DFT results

At the MACE-MPA-0 (machine-learned potential) level, BaCaTa2O6 (space group P4/mmm) shows an elastic constant C44 of 32.86 GPa, a Poisson's ratio (Hill average) of 0.346, a longitudinal speed of sound in a polycrystal of 5.717 km/s, a transverse speed of sound in a polycrystal of 2.774 km/s and an elastic Debye temperature of 389.4 K.
According to MACE-MPA-0 (machine-learned potential), tetragonal MnZn (space group P4/mmm, tetragonal) (on the lattice of MnAl) (remark: doubtful: it relaxed to a cell whose proportions differ from the given one's by over 8%) has an elastic constant C44 of 116.4 GPa, a Poisson's ratio (Hill average) of 0.286, a longitudinal speed of sound in a polycrystal of 5.185 km/s, a transverse speed of sound in a polycrystal of 2.838 km/s and an elastic Debye temperature of 397.1 K.
According to MACE-MPA-0 (machine-learned potential), tetragonal RbAlHf2O6 (space group P4/mmm, tetragonal) has an elastic constant C44 of 53.88 GPa, a Poisson's ratio (Hill average) of 0.261, a longitudinal speed of sound in a polycrystal of 6.317 km/s, a transverse speed of sound in a polycrystal of 3.591 km/s and an elastic Debye temperature of 486.1 K.
According to SevenNet-0 (machine-learned potential), tetragonal Ti5Co4Pt (space group P4/mmm, tetragonal) has an elastic constant C44 of 36.58 GPa and a Poisson's ratio (Hill average) of 0.440.
According to DFT-PBEsol, cubic Sr2TiRuO6 (space group Fm-3m, cubic) has an elastic constant C44 of 88.75 GPa, a largest spin moment on one atom of 1.116 μB, a Poisson's ratio (Hill average) of 0.274, a longitudinal speed of sound in a polycrystal of 7.419 km/s, a transverse speed of sound in a polycrystal of 4.139 km/s and an elastic Debye temperature of 602.3 K.
At the r²SCAN+D3(BJ) level, rhombohedral As4Te2S (space group R-3m, rhombohedral) shows an elastic constant C44 of 22.70 GPa and a Poisson's ratio (Hill average) of 0.228.
At the PET-OMAD-S (machine-learned potential) level, CdSn4Se5 (space group I4/m) shows an elastic constant C44 of 11.15 GPa, a Poisson's ratio (Hill average) of 0.332, a longitudinal speed of sound in a polycrystal of 3.572 km/s, a transverse speed of sound in a polycrystal of 1.792 km/s and an elastic Debye temperature of 203.2 K.
According to PET-OMAD-S (machine-learned potential), B5PBi2Sb2 (space group I-4m2) has an elastic constant C44 of 75.88 GPa, a Poisson's ratio (Hill average) of 0.226, a longitudinal speed of sound in a polycrystal of 5.085 km/s, a transverse speed of sound in a polycrystal of 3.026 km/s and an elastic Debye temperature of 386.0 K.
According to MACE-MPA-0 (machine-learned potential), rhombohedral SbScO3 (space group R3m, rhombohedral) has an elastic constant C44 of 24.17 GPa, a Poisson's ratio (Hill average) of 0.310, a longitudinal speed of sound in a polycrystal of 5.351 km/s, a transverse speed of sound in a polycrystal of 2.807 km/s and an elastic Debye temperature of 375.6 K.
According to PET-OMat-S (machine-learned potential), rhombohedral KSbTe2 (space group R3m, rhombohedral) has an elastic constant C44 of 12.97 GPa, a Poisson's ratio (Hill average) of 0.291, a longitudinal speed of sound in a polycrystal of 2.971 km/s, a transverse speed of sound in a polycrystal of 1.613 km/s and an elastic Debye temperature of 161.1 K.
At the DFT-PBEsol level, trigonal InMgTiCl6 (space group P312, trigonal) (on the lattice of InCdTiCl6) shows an elastic constant C44 of 7.79 GPa, a largest spin moment on one atom of 0.770 μB, a Poisson's ratio (Hill average) of 0.283, a longitudinal speed of sound in a polycrystal of 3.254 km/s, a transverse speed of sound in a polycrystal of 1.790 km/s and an elastic Debye temperature of 197.4 K.
According to PET-OMAD-S (machine-learned potential), tetragonal Zr4TaN4 (space group I4/m, tetragonal) has an elastic constant C44 of 84.78 GPa, a Poisson's ratio (Hill average) of 0.287, a longitudinal speed of sound in a polycrystal of 6.473 km/s, a transverse speed of sound in a polycrystal of 3.538 km/s and an elastic Debye temperature of 504.1 K.
According to SevenNet-0 (machine-learned potential), trigonal ordered TaSb0.5As0.25P0.25 (space group P-3m1, trigonal) has an elastic constant C44 of 56.61 GPa and a Poisson's ratio (Hill average) of 0.434.
At the PET-OMat-S (machine-learned potential) level, rhombohedral ordered Mg0.2Hg0.8S0.2Se0.8 (space group R3m, rhombohedral) shows an elastic constant C44 of 12.71 GPa, a Poisson's ratio (Hill average) of 0.347, a longitudinal speed of sound in a polycrystal of 3.062 km/s, a transverse speed of sound in a polycrystal of 1.483 km/s and an elastic Debye temperature of 161.1 K.
According to PET-OMat-S (machine-learned potential), Ba4SbAsBr2 (space group I-4m2) (on the lattice of Sr4SbAsBr2) has an elastic constant C44 of 5.69 GPa and a Poisson's ratio (Hill average) of 0.332.
At the PET-OMat-S (machine-learned potential) level, rhombohedral Pb3Zn2Te5 (space group R-3m, rhombohedral) shows an elastic constant C44 of 15.49 GPa, a Poisson's ratio (Hill average) of 0.418, a longitudinal speed of sound in a polycrystal of 2.577 km/s, a transverse speed of sound in a polycrystal of 0.969 km/s and an elastic Debye temperature of 104.6 K.
At the MACE-MPA-0 (machine-learned potential) level, tetragonal Tl2CdSiS4 (space group I-42m, tetragonal) shows an elastic constant C44 of 5.91 GPa, a Poisson's ratio (Hill average) of 0.334, a longitudinal speed of sound in a polycrystal of 2.722 km/s, a transverse speed of sound in a polycrystal of 1.359 km/s and an elastic Debye temperature of 153.1 K.
According to DFT-HSE06, hexagonal K2Pd (space group P6/mmm, hexagonal) has an elastic constant C44 of 1.83 GPa.
According to DFT-PBEsol, cubic Li9NSe3 (space group Pm-3m, cubic) has an elastic constant C44 of 40.05 GPa, a median energy of the optical transitions of 5.806 eV, a Poisson's ratio (Hill average) of 0.184, a longitudinal speed of sound in a polycrystal of 5.640 km/s, a transverse speed of sound in a polycrystal of 3.511 km/s and an elastic Debye temperature of 477.9 K.
According to PET-OMat-S (machine-learned potential), rhombohedral Ga2Al5As2Sb5 (space group R3m, rhombohedral) has an elastic constant C44 of 26.74 GPa, a Poisson's ratio (Hill average) of 0.255, a Vickers hardness (empirical estimate) of 4.561 GPa, a longitudinal speed of sound in a polycrystal of 4.595 km/s, a transverse speed of sound in a polycrystal of 2.637 km/s and an elastic Debye temperature of 286.5 K.
According to EAM (force field), tetragonal Pt5Ni4Cu (space group P4/mmm, tetragonal) has an elastic constant C44 of 86.64 GPa, a Poisson's ratio (Hill average) of 0.377, a longitudinal speed of sound in a polycrystal of 4.136 km/s, a transverse speed of sound in a polycrystal of 1.838 km/s and an elastic Debye temperature of 265.0 K.
At the PET-OMat-S (machine-learned potential) level, tetragonal Ba2Zn7Tl (space group P-4m2, tetragonal) shows an elastic constant C44 of 18.97 GPa, a Poisson's ratio (Hill average) of 0.363, a longitudinal speed of sound in a polycrystal of 2.775 km/s, a transverse speed of sound in a polycrystal of 1.285 km/s and an elastic Debye temperature of 149.2 K.
At the MACE-MPA-0 (machine-learned potential) level, RhCo2Ir9 (space group P4/mmm) shows an elastic constant C44 of 234.0 GPa, a Poisson's ratio (Hill average) of 0.264, a longitudinal speed of sound in a polycrystal of 5.695 km/s, a transverse speed of sound in a polycrystal of 3.224 km/s and an elastic Debye temperature of 443.6 K.
According to PET-MAD-S 1.6 (machine-learned potential), tetragonal ordered FrNa0.5Li0.5Te (space group P-4m2, tetragonal) has an elastic constant C44 of 4.47 GPa, a Poisson's ratio (Hill average) of 0.318, a longitudinal speed of sound in a polycrystal of 2.041 km/s, a transverse speed of sound in a polycrystal of 1.055 km/s and an elastic Debye temperature of 103.6 K.
At the SevenNet-0 (machine-learned potential) level, W2Ru7Pt (space group P3m1) shows an elastic constant C44 of 31.84 GPa, a Poisson's ratio (Hill average) of 0.439, a longitudinal speed of sound in a polycrystal of 4.885 km/s, a transverse speed of sound in a polycrystal of 1.617 km/s and an elastic Debye temperature of 223.6 K.
At the SevenNet-l3i5+D3(BJ) (machine-learned potential) level, Y2CI2 (space group P-3m1) shows an elastic constant C44 of 9.37 GPa and a Poisson's ratio (Hill average) of 0.294.
At the PET-OMat-S (machine-learned potential) level, rhombohedral TiNb5Si3 (space group R3, rhombohedral) shows an elastic constant C44 of 55.07 GPa, a Poisson's ratio (Hill average) of 0.414, a longitudinal speed of sound in a polycrystal of 5.333 km/s, a transverse speed of sound in a polycrystal of 2.043 km/s and an elastic Debye temperature of 264.9 K.
At the SevenNet-l3i5 (machine-learned potential) level, hexagonal RbKAgSb (space group P-6m2, hexagonal) shows an elastic constant C44 of 11.18 GPa, a Poisson's ratio (Hill average) of 0.326, a longitudinal speed of sound in a polycrystal of 2.615 km/s, a transverse speed of sound in a polycrystal of 1.328 km/s and an elastic Debye temperature of 135.4 K.
According to PET-MAD-S 1.6+D3(BJ) (machine-learned potential), rhombohedral GeBi6Te10 (space group R-3m, rhombohedral) has an elastic constant C44 of 21.07 GPa and a Poisson's ratio (Hill average) of 0.250.
At the DFT-PBEsol level, Au2CdSiTe4 (space group I-42m) shows an elastic constant C44 of 23.70 GPa, a Poisson's ratio (Hill average) of 0.364, a longitudinal speed of sound in a polycrystal of 3.265 km/s, a transverse speed of sound in a polycrystal of 1.508 km/s and an elastic Debye temperature of 162.5 K.
According to SevenNet-0 (machine-learned potential), tetragonal RuPt6Ni (space group P4/mmm, tetragonal) has an elastic constant C44 of 101.4 GPa, a Poisson's ratio (Hill average) of 0.389, a longitudinal speed of sound in a polycrystal of 4.131 km/s, a transverse speed of sound in a polycrystal of 1.760 km/s and an elastic Debye temperature of 240.6 K.
At the MACE-MPA-0 (machine-learned potential) level, rhombohedral KLa2NbO6 (space group R3, rhombohedral) shows an elastic constant C44 of 29.05 GPa, a Poisson's ratio (Hill average) of 0.303, a longitudinal speed of sound in a polycrystal of 4.895 km/s, a transverse speed of sound in a polycrystal of 2.602 km/s and an elastic Debye temperature of 337.8 K.